We ran r2SCAN on interstitial N in wurtzite BeO (P63mc) (net charge -1 e) and found that its distance between N and its nearest O neighbour is 1.41 angstrom, its N–O stretching force constant for the nearest O atom is 34.1 eV/Å², its radial distance R of the 2 nearest Be atoms from N is 1.56 angstrom, its N–Be bond-stretching force constant (2 nearest Be neighbours) is 16.5 eV/Å², its 3rd shortest N–Be interatomic distance is 1.67 angstrom and its spring constant for stretching between nitrogen and the 3rd closest beryllium atom is 8.0 eV/Å².